compound & symmetry & case & functional & result & measured \\
\hline
Ti$_{2}$Cu & I4/mmm & - & DFT (r2SCAN) & length of lattice vector a 2.926 Å; c lattice constant 10.69 Å; ρ$_{calc}$ 5.782 g/cm3; mean nearest-neighbour (NN) spacing 2.693 Å; shortest interatomic contact 2.693 Å & a = 2.944 Å (MoSi2 type) \\
KCoO$_{2}$ & Cmme & - & DFT (LDA) & length of lattice vector a 5.214 Å; lattice constant b 5.217 Å; c lattice constant 7.726 Å & - \\
RuIrO$_{4}$ & Cmmm & phosphorus substituting for oxygen (next to 2 Ir and 1 Ru), 1-in-16 doping, with -1.5% equibiaxial strain parallel to (100), a {110} plane of the underlying tetragonal lattice & DFT (PBEsol) & length of lattice vector a 6.232 Å; lattice constant b 6.629 Å; c lattice constant 3.087 Å; mean dopant–neighbour distance over the 3 closest atoms 2.128 Å; relative change in mean atomic volume 3.954 % & - \\
KBr & R$\bar{3}$m & tellurium substituting for bromine, (111)-oriented, in-plane biaxial strain of -2.4%, 1 of 16 sites doped & DFT (PBE) & length of lattice vector a 4.611 Å; c lattice constant 12.05 Å; mean dopant–neighbour distance over the 6 closest atoms 3.450 Å; relative change in mean atomic volume 1.518 % & - \\
TaMoN$_{2}$ & P$\bar{6}$m2 & titanium substituting for tantalum, 1/9 substitution & DFT (PBEsol) & length of lattice vector a 2.888 Å; c lattice constant 5.667 Å; mean dopant–neighbour distance over the 6 closest atoms 2.184 Å; relative change in mean atomic volume -0.731 % & - \\
MgZn$_{3}$O$_{4}$ & P3m1 & gallium substituting for zinc (site 5 of 6), 1/18 substitution & DFT (PBEsol) & length of lattice vector a 3.254 Å; c lattice constant 20.79 Å; mean dopant–neighbour distance over the 4 closest atoms 1.890 Å; relative change in mean atomic volume 0.470 % & - \\
Sn$_{2}$SSe & Amm2 & - & rev-vdW-DF2 & length of lattice vector a 4.195 Å; lattice constant b 4.188 Å; c lattice constant 11.63 Å; ρ$_{calc}$ 5.663 g/cm3; mean nearest-neighbour (NN) spacing 2.670 Å; average spacing between adjacent layers 5.816 Å & - \\
LuYO$_{3}$ & P3m1 & calcium substituting for lutetium, 1/6 substitution & DFT (PBEsol) & length of lattice vector a 3.602 Å; c lattice constant 5.725 Å; mean dopant–neighbour distance over the 4 closest atoms 2.264 Å; relative change in mean atomic volume 1.210 % & - \\
GeSe$_{2}$ & P$\bar{3}$m1 & - & rev-vdW-DF2 & length of lattice vector a 3.625 Å; c lattice constant 6.050 Å & - \\
YOI & - & two-dimensional structure & DFT (PBEsol) & length of lattice vector a 3.892 Å; separation of the outermost nuclei along the surface normal 5.940 Å & - \\
rhombohedral In$_{2}$O$_{3}$ & - & - & DFT (LDA) & length of lattice vector a 5.472 Å; c lattice constant 14.39 Å; ρ$_{calc}$ 7.410 g/cm3; mean nearest-neighbour (NN) spacing 2.114 Å; avg. distance from In to its 6 NNs 2.177 Å & a = 5.49, c = 14.52 Å (corundum type), density 7.31 g/cm³ (corundum type, calculated from cell) \\
willemite-II Si3N4 & I-43d & O substituting for N, 1 in 16 & DFT (r2SCAN) & length of lattice vector a 6.459 Å; mean dopant–neighbour distance over the 3 closest atoms 1.817 Å; relative change in mean atomic volume 0.798 % & - \\
PtSn3P2 & P1 & Ge substituting for P (site 1 of 4), 25% Ge & DFT (r2SCAN) & length of lattice vector a 5.422 Å; lattice constant b 6.124 Å; c lattice constant 8.940 Å; mean dopant–neighbour distance over the 4 closest atoms 2.594 Å; relative change in mean atomic volume 1.539 % & - \\
thortveitite (Sc$_{2}$Si$_{2}$O$_{7}$) & - & titanium substituting for scandium, 1/10 substitution & DFT (PBE) & length of lattice vector a 6.537 Å; lattice constant b 8.567 Å; c lattice constant 4.726 Å; mean dopant–neighbour distance over the 6 closest atoms 2.095 Å; relative change in mean atomic volume -0.469 % & - \\
Zr$_{2}$Ti$_{3}$N$_{5}$ & C2/m & - & DFT (r2SCAN) & length of lattice vector a 10.32 Å; lattice constant b 3.108 Å; c lattice constant 7.613 Å & - \\
ScGaO$_{3}$ & R$\bar{3}$ & - & DFT (PBE) & length of lattice vector a 5.220 Å; c lattice constant 14.01 Å & - \\